DFT results

According to HSE06, B on C's site next to S on C's site in C (Fd-3m) (charge 0, spin 1/2, about Cs symmetry, nucleus: C with 4 C at 1.52 to 1.55 Å, 3.92 Å from the atom with the most spin, mean of 2 alike) has an isotropic ¹³C hyperfine coupling constant of 25.3 MHz, an anisotropic ¹³C HFC A_aniso (A∥ = A_iso + 2A_aniso) of 1.47 MHz, a Voronoi atomic spin population ρ of 0.016 electrons, a s-orbital spin population in the atom's PAW sphere of 0.003 electrons and an integrated p spin density inside the atomic PAW sphere of 0.006 electrons.
At the r2SCAN on HSE06 geometries level, the O–Be complex (O(i)–Be(Si)) in 4H-carborundum (P63mc) (4H polytype, charge -1, spin 1/2, on the quasi-cubic site of Si, about Cs symmetry, nucleus: C with 4 Si at 1.85 to 1.90 Å, 2.82 Å from the atom with the most spin, mean of 2 alike) (remark: in a test radical the isotropic part was over 25% off the all-electron value) shows an isotropic ¹³C hyperfine coupling constant of 12.6 MHz and an anisotropic ¹³C HFC A_aniso (A∥ = A_iso + 2A_aniso) of 2.58 MHz.